Computed values

Calculations on glassy 75.3SnO2–12.4In2O3–12.4SiO2 (mol%) with r2SCAN with HSE06's shift (remark: a learned potential made the glass) yield a computed E_Tauc of 2.48 eV and a refractive index (633 nm) of 2.019.

With r2SCAN with HSE06's shift, we obtain for glassy 30.7In2O3–35.3HfO2–24.8SnO2–9.2WO3 (mol%) (remark: a learned potential made the glass) a computed E_Tauc of 3.37 eV and a refractive index (633 nm) of 2.083.

With r2SCAN with HSE06's shift, we obtain for glassy Si0.63Al0.37O1.507N0.205 (remark: a learned potential made the glass) a computed E_Tauc of 5.92 eV and a refractive index (633 nm) of 1.614.

With r2SCAN with HSE06's shift, we obtain for amorphous Si25Ge11Te64 (remark: a learned potential made the glass; this method failed a lab check: Tauc gap, between like materials) a computed E_Tauc of 0.824 eV.

Calculations on glassy 24.2Al2O3–38.5SiO2–26.1HfO2–11.2ZrO2 (mol%) with r2SCAN with HSE06's shift (remark: a learned potential made the glass) yield a computed E_Tauc of 5.78 eV and a refractive index (633 nm) of 1.773.

Calculations on glassy 37La2O3–43.8ZrO2–19.2SiO2 (mol%) with r2SCAN with HSE06's shift (remark: a learned potential made the glass) yield a computed E_Tauc of 5.38 eV and a refractive index (633 nm) of 2.030.

Calculations on amorphous Hf31Y29La26Si14 oxynitride with 19% N with r2SCAN with HSE06's shift (remark: a learned potential made the glass) yield a computed E_Tauc of 4.00 eV and a refractive index (633 nm) of 2.094.

With r2SCAN with HSE06's shift, we obtain for glassy Ga30Ge10Se60 (remark: a learned potential made the glass; this method failed a lab check: Tauc gap, between like materials) a computed E_Tauc of 1.84 eV.

Calculations on amorphous silicon aluminum barium oxynitride (Al/(Si+Al+Ba) = 0.38, Ba/(Si+Al+Ba) = 0.17, N/(N+O) = 0.24) with r2SCAN with HSE06's shift (remark: a learned potential made the glass) yield a computed E_Tauc of 5.17 eV and a refractive index (633 nm) of 1.717.

Calculations on amorphous Ge22Sb12Se66 with r2SCAN with HSE06's shift (remark: a learned potential made the glass; this method failed a lab check: Tauc gap, between like materials) yield a computed E_Tauc of 1.72 eV.

With r2SCAN with HSE06's shift, we obtain for glassy 89HfO2–11ZrO2 (mol%) (remark: a learned potential made the glass) a computed E_Tauc of 5.35 eV and a refractive index (633 nm) of 2.106.

With r2SCAN with HSE06's shift, we obtain for amorphous Ta52Ba19Ga17Ge12 oxide (remark: a learned potential made the glass) a computed E_Tauc of 4.91 eV and a refractive index (633 nm) of 1.936.

With r2SCAN with HSE06's shift, we obtain for glassy Si0.62B0.17Y0.11Al0.1O1.316N0.329 (remark: a learned potential made the glass) a computed E_Tauc of 5.55 eV and a refractive index (633 nm) of 1.661.

Calculations on glassy 93ZrO2–7SiO2 (mol%) with r2SCAN with HSE06's shift (remark: a learned potential made the glass) yield a computed E_Tauc of 5.16 eV and a refractive index (633 nm) of 2.161.

Calculations on amorphous Si79K21 oxide with r2SCAN with HSE06's shift (remark: a learned potential made the glass) yield a computed E_Tauc of 6.50 eV and a refractive index (633 nm) of 1.478.

With r2SCAN with HSE06's shift, we obtain for glassy 23.5Ta2O5–39.5HfO2–37ZrO2 (mol%) (remark: a learned potential made the glass) a computed E_Tauc of 4.80 eV and a refractive index (633 nm) of 2.151.